First-principles data

| formula | space group | case | method | remark | result |
|---|---|---|---|---|---|
| MnFe2Ni | No. 99 | substitutional Al impurity at the Ni site (AlNi), substitution level 1/9 | SevenNet-l3i5 (machine-learned potential) | - | substitution energy -1.19 eV |
| CuGaOS | No. 14 | (001) surface, 14.7 Å thin film | HSE06 hybrid DFT | - | computed electronic band gap 1.85 eV |
| La3InO3 | C2/m | neutral C interstitial, 28-atom cell, from the pure elements | BEEF-vdW | doubtful: it includes the strain energy of another functional's geometry | E_form 1.55 eV |
| Ag3Cu7 | No. 47 | - | HSE06 hybrid DFT | doubtful: it includes the strain energy of another functional's geometry | enthalpy of formation 0.05 eV atom⁻¹ |